Simulation summary

formula; symmetry; method; result
Zn2SnSiN4; Pmn21; Boltzmann equation in r2SCAN; "r2SCAN BTE coherent share of κ_lat at 300 K 0.40 %; ratio of largest to smallest principal lattice thermal conductivity at 300 K from the phonon Boltzmann equation at the r²SCAN level 1.26; κ_lat along the lowest-conductivity axis (T = 300 K, BTE, r²SCAN) 33.26 W/mK; r2SCAN BTE mode-averaged phonon linewidth normalized by frequency at 300 K 0.69 %; average lattice thermal conductivity at 300 K (r2SCAN) 38.5 W/mK"
CaZrSb; P4/nmm; phonons alone in r2SCAN, at 300 K; electron mean free path λ at 300 K (r2SCAN) 18.4 nm